Calculated properties

- SiH<sub>3</sub>⁺ + Bi + 2e⁻ fragmentation channel of gas-phase Bi(SiH<sub>3</sub>) under electron ionization: r2SCAN-D4//ωB97X-D3(BJ) (remark: not checked against measurements) thermochemical threshold E<sub>th</sub>(0 K) 10.28 eV
- gas-phase ion-pair formation e⁻ + Ru(CO)4(thf) → Ru(CO)3(thf)⁻ + CO⁺ + e⁻, thf: tetrahydrofuran: ωB97M-V//ωB97X-D3(BJ) (remark: not checked against measurements) thermochemical threshold E<sub>th</sub>(0 K) 14.62 eV
- e + TeOF<sub>4</sub> → F + TeOF<sub>3</sub>+ + 2e (dissociative ionization, gas phase): B2GP-PLYP-D3(BJ)//ωB97X-D3(BJ) (remark: not checked against measurements; a ground state's spin is unsure) thermochemical threshold E<sub>th</sub>(0 K) 14.06 eV
- gas-phase reaction e + TaF<sub>3</sub>(NH<sub>2</sub>) → TaF<sub>2</sub>(NH<sub>2</sub>) + F⁺ + 2e: PBE0-D3(BJ)//ωB97X-D3(BJ) (remark: not checked against measurements) thermochemical threshold E<sub>th</sub>(0 K) 23.22 eV
- gas-phase dissociative ionization e⁻ + AlH3(NHMe2) → AlH3 + HNMe2⁺ + 2 e⁻: ωB97M-V//ωB97X-D3(BJ) (remark: not checked against measurements) thermochemical threshold E<sub>th</sub>(0 K) 9.53 eV
- gas-phase ion-pair formation e⁻ + iPrNH2 → CH3CH(CH2)NH2⁺ (rearranged) + H⁻ + e⁻, parent molecule: isopropylamine: CCSD(T)//ωB97X-D3(BJ) (remark: not checked against measurements) thermochemical threshold E<sub>th</sub>(0 K) 8.42 eV
- gas-phase reaction e + AlH<sub>2</sub>(NH<sub>3</sub>) → AlH(NH<sub>3</sub>) + H⁺ + 2e: r2SCAN-D4//ωB97X-D3(BJ) (remark: not checked against measurements) thermochemical threshold E<sub>th</sub>(0 K) 16.35 eV
- e + WO<sub>2</sub>I → I + WO<sub>2</sub>+ + 2e (dissociative ionization, gas phase): B2GP-PLYP-D3(BJ)//ωB97X-D3(BJ) (remark: not checked against measurements) thermochemical threshold E<sub>th</sub>(0 K) 12.21 eV
- the gas-phase ion-pair formation e⁻ + NiF(acac) → NiF⁺ + acac⁻ + e⁻, acac: acetylacetonato: PBE0-D3(BJ)//ωB97X-D3(BJ) (remark: not checked against measurements) thermochemical threshold E<sub>th</sub>(0 K) 10.77 eV
- the gas-phase dissociative ionization e⁻ + AlH(OSiH3) → AlH⁺ + SiH3O + 2 e⁻: CCSD(T)//ωB97X-D3(BJ) (remark: not checked against measurements) thermochemical threshold E<sub>th</sub>(0 K) 12.64 eV
- CO⁺ + Ir(PH<sub>3</sub>) + 2e⁻ fragmentation channel of gas-phase Ir(CO)(PH<sub>3</sub>) under electron impact: r2SCAN-D4//ωB97X-D3(BJ) (remark: not checked against measurements) thermochemical threshold E<sub>th</sub>(0 K) 16.53 eV
- gas-phase DEA channel Ru(OH)<sub>4</sub> + e⁻ → Ru(OH)<sub>3</sub> + OH⁻: r2SCAN-D4//ωB97X-D3(BJ) (remark: not checked against measurements) thermochemical threshold E<sub>th</sub>(0 K) 1.38 eV
- dissociative electron attachment to gas-phase CHF<sub>2</sub>CH<sub>2</sub> yielding F⁻ and C<sub>2</sub>H<sub>3</sub>F, parent molecule: 2,2-difluoroethyl radical: CCSD(T)//ωB97X-D3(BJ) (remark: not checked against measurements) thermochemical threshold E<sub>th</sub>(0 K) -1.12 eV
- the gas-phase ion-pair formation e⁻ + MoPhF5 → MoF5⁻ + Ph⁺ + e⁻: ωB97M-V//ωB97X-D3(BJ) (remark: not checked against measurements; far from the other functionals) thermochemical threshold E<sub>th</sub>(0 K) 6.06 eV
- electron-impact ion-pair formation from gas-phase SnBrI<sub>3</sub> giving SnBrI<sub>2</sub>⁺ and I⁻: r2SCAN-D4//ωB97X-D3(BJ) (remark: not checked against measurements) thermochemical threshold E<sub>th</sub>(0 K) 7.12 eV
- electron-impact ion-pair formation from gas-phase GaCl<sub>2</sub>(OH<sub>2</sub>) giving GaCl(OH<sub>2</sub>)⁺ and Cl⁻: ωB97M-V//ωB97X-D3(BJ) (remark: not checked against measurements) thermochemical threshold E<sub>th</sub>(0 K) 7.35 eV
- gas-phase reaction e + C<sub>6</sub>F<sub>12</sub>O → CF<sub>3</sub>CFC(O)CF(CF<sub>3</sub>)<sub>2</sub> + F⁺ + 2e, parent molecule: perfluoro(2-methyl-3-pentanone): PBE0-D3(BJ)//ωB97X-D3(BJ) thermochemical threshold E<sub>th</sub>(0 K) 21.73 eV
- gas-phase dissociative electron attachment e⁻ + Rh(EtCp)(CO) → Rh(CO) + EtCp⁻: PBE0-D3(BJ)//ωB97X-D3(BJ) (remark: not checked against measurements; a ground state's spin is unsure) thermochemical threshold E<sub>th</sub>(0 K) 1.32 eV
- gas-phase dissociative electron attachment e⁻ + PtMe3(OH) → PtMe3 + OH⁻: ωB97M-V//ωB97X-D3(BJ) (remark: not checked against measurements) thermochemical threshold E<sub>th</sub>(0 K) 1.35 eV
- e + NiOF → F + NiO+ + 2e (dissociative ionization, gas phase): PBE0-D3(BJ)//ωB97X-D3(BJ) (remark: not checked against measurements) thermochemical threshold E<sub>th</sub>(0 K) 13.62 eV
- gas-phase dissociative ionization e⁻ + GeH(vinyl) → Ge(vinyl)⁺ + H + 2 e⁻: r2SCAN-D4//ωB97X-D3(BJ) (remark: not checked against measurements) thermochemical threshold E<sub>th</sub>(0 K) 9.80 eV
- gas-phase ion-pair formation e⁻ + AsCl2(NEt2) → AsCl(NEt2)⁺ + Cl⁻ + e⁻: r2SCAN-D4//ωB97X-D3(BJ) (remark: not checked against measurements) thermochemical threshold E<sub>th</sub>(0 K) 6.33 eV
- the gas-phase dissociative electron attachment e⁻ + ZnHCl → ZnH⁻ + Cl: PBE0-D3(BJ)//ωB97X-D3(BJ) (remark: not checked against measurements) thermochemical threshold E<sub>th</sub>(0 K) 3.79 eV
- gas-phase dissociative ionization e⁻ + Te(NH2)(NEtMe) → Te(NH2)⁺ + NEtMe + 2 e⁻: PBE0-D3(BJ)//ωB97X-D3(BJ) (remark: not checked against measurements; a ground state's spin is unsure) thermochemical threshold E<sub>th</sub>(0 K) 9.85 eV